Simulation summary

electron-induced heterolytic cleavage ZrCl3(NiPr2) → ZrCl2(NiPr2)⁺ + Cl⁻ with isomerization of the cation in the gas phase; PBE0-D3(BJ)//ωB97X-D3(BJ) (remark: not checked against measurements); thermochemical reaction threshold ΔE(0 K) 7.77 eV
amorphous In-Zn oxide (In:Zn = 1:5), O atom (bonded to 4 Zn; 3.12 Å from the defect) at an O vacancy holding one H (charge +1; as H on metal; the missing O was bonded to 2 In and 2 Zn; nearest metals Zn at 2.0 Å, In at 2.2 Å, Zn at 2.3 Å, In at 2.4 Å and In at 2.8 Å); LAK on r²SCAN geometries (remark: such values missed their lab check; a learned potential made the glass; the sign means little, as η is near 1); ¹⁷O quadrupolar coupling constant C_Q -2.90 MHz
C-type Sc2O3, O vacancy defect (Vac_{O}), net magnetization 0 μB (q = +2), 1 μB (q = +1); HISS + one-dimensional multiphonon theory with HSE06 coupling (remark: other routes probably dominate; depends on where the coupling is taken; such values missed their lab check badly, and real capture can be far faster); direct MPE electron capture cross section at room temperature (initial charge +2) 2.3e-18 cm²
gaseous GeCl2I2, name: dichlorodiiodogermane; binary-encounter-Bethe (BEB) theory on G0W0 levels//ωB97X-D3(BJ) (remark: not checked against measurements); electron impact energy at maximum σ_ion 60 eV